First-principles data

compound, space group, method, result
hexagonal YCo4Si, "P-6m2, hexagonal", r2SCAN meta-GGA, average net Bader charge per Y atom 1.69 e; average net Bader charge per Co atom -0.34 e; average net Bader charge per Si atom -0.33 e
Sr4LaAg5, P4/mmm, r2SCAN meta-GGA, average net Bader charge per Sr atom 1.29 e; average net Bader charge per La atom 1.33 e; average net Bader charge per Ag atom -1.30 e
cubic HfAgAuZn, "F-43m, cubic", r2SCAN meta-GGA, average net Bader charge per Hf atom 1.76 e; average net Bader charge per Ag atom -0.62 e; average net Bader charge per Au atom -1.37 e; average net Bader charge per Zn atom 0.23 e
orthorhombic Ba3Al3Si2, "Cmcm, orthorhombic", r2SCAN meta-GGA, average net Bader charge per Ba atom 1.14 e; average net Bader charge per Al atom 0.33 e; average net Bader charge per Si atom -2.21 e
CeZnGe, P63/mmc, r2SCAN meta-GGA, average net Bader charge per Ce atom 1.45 e; average net Bader charge per Zn atom -0.27 e; average net Bader charge per Ge atom -1.18 e
orthorhombic SrCa3Ru2O8, "Iba2, orthorhombic", r2SCAN meta-GGA, average net Bader charge per Sr atom 1.58 e; average net Bader charge per Ca atom 1.59 e; average net Bader charge per Ru atom 1.82 e; average net Bader charge per O atom -1.25 e
MgTi3N, Pm-3m, r2SCAN meta-GGA, average net Bader charge per Mg atom 1.44 e; average net Bader charge per Ti atom 0.30 e; average net Bader charge per N atom -2.35 e
Ca2Rh5AlB2, P4/mbm, r2SCAN meta-GGA, average net Bader charge per Ca atom 1.30 e; average net Bader charge per Rh atom -0.80 e; average net Bader charge per Al atom 1.59 e; average net Bader charge per B atom -0.09 e
monoclinic La2RuZn, "P21/m, monoclinic", r2SCAN meta-GGA, average net Bader charge per La atom 1.13 e; average net Bader charge per Ru atom -1.54 e; average net Bader charge per Zn atom -0.72 e
rhombohedral Ba2PtGe, "R3m, rhombohedral", r²SCAN+rVV10, average net Bader charge per Ba atom 0.90 e; average net Bader charge per Pt atom -1.28 e; average net Bader charge per Ge atom -0.52 e
orthorhombic TaNiAu, "Imm2, orthorhombic", r2SCAN meta-GGA, average net Bader charge per Ta atom 1.33 e; average net Bader charge per Ni atom -0.35 e; average net Bader charge per Au atom -0.99 e
monoclinic ScAu, "P21/m, monoclinic", r2SCAN meta-GGA, average net Bader charge per Sc atom 1.65 e; average net Bader charge per Au atom -1.65 e